Calculated properties

formula	case	functional	remark	result
amorphous 2:1:1 indium-gallium-zinc oxide	In atom (with a share of the trapped electrons; neighbours O at 2.15, 2.20, 2.31 and 2.42 Å; nearest metal In at 2.81 Å; 1.83 Å from the defect) at an O vacancy (charge 0; the missing O was bonded to 2 In and 2 Zn; nearest metals In at 1.3 Å, In at 1.8 Å, Zn at 2.3 Å, Zn at 2.7 Å and Ga at 3.5 Å)	LAK on r2SCAN geometries	such values missed their lab check, which had only other elements; a learned potential made the glass; includes a lasting rearrangement of the glass	quadrupole coupling C_Q of ¹¹⁵In -285 MHz; field-gradient asymmetry η 0.57
TiC(100)-supported Co_2 cluster (bare support)	putative global minimum, unreacted with the surface	r2SCAN+rVV10	this method missed its lab check; the reference is hcp Co, though this method puts fcc lower	energy per atom relative to the bulk metal 1.49 eV
Fe + Re system (two neutral atoms in free space)	lowest state found, referenced to the free atoms	scalar-relativistic ωB97M-V	not checked against measurements	interaction energy (0.3 Å apart) 10658.4 eV; interaction energy (0.35 Å apart) 7057.6 eV; interaction energy (0.4 Å apart) 4768.8 eV; interaction energy (0.45 Å apart) 3321.1 eV; interaction energy (0.5 Å apart) 2379.0 eV; interaction energy (0.6 Å apart) 1281.6 eV
amorphous In-Ga-O with In:Ga = 2:1	Ga atom (bonded to 5 O at 1.86 to 2.30 Å), defect-free, melt-quenched sample 1	LAK on r2SCAN geometries	such values missed their lab check; a learned potential made the glass	quadrupole coupling C_Q of ⁷¹Ga -22.4 MHz
B1 MgO	Ge at the Mg position, neutral point defects, number density 1·10²⁰ cm⁻³	PBEsol (partly with r2SCAN force constants) + T-matrix and Boltzmann transport	the same calculation in r2SCAN missed its lab check	lattice thermal conductivity at 200 K 59.5 W/(m K); lattice thermal conductivity at 400 K 31.6 W/(m K); lattice thermal conductivity at 600 K 20.9 W/(m K)
amorphous 4:2:3 indium-gallium-zinc oxide	In atom (bonded to 6 O; 3.25 Å from the defect) at interstitial H (charge -1; as H on metal; nearest metals Zn at 1.6 Å, In at 1.9 Å, In at 2.4 Å, In at 3.1 Å and In at 3.2 Å)	HSE06 on r2SCAN geometries	such values missed their lab check, which had only other elements; a learned potential made the glass; usually not the lowest form at this charge; includes a lasting rearrangement of the glass	quadrupole coupling C_Q of ¹¹⁵In -79 MHz
SiMe3(OEt) adsorbed on 4H-SiC(0001), with one OH on each top Si atom	coverage 1.02 per nm², intact	r2SCAN+rVV10	an idealized termination	shortest hydrogen bond (O-H···O, from the surface's H to the acceptor) 1.88 Å; largest change in C-O bond length on adsorption 0.018 Å; largest change in Si-O bond length on adsorption 0.011 Å
near-interfacial V_O defect containing 2 added H atoms, a-Al₂O₃ on a-InGa₃Zn₂O₈	5.2 Å from interface 1 on the amorphous Al₂O₃ side	hybrid DFT (HSE06)	one site in one model; this method missed its lab check	isotropic H-1 hyperfine coupling of the atom with the most spin (charge state +1) 1214.2 MHz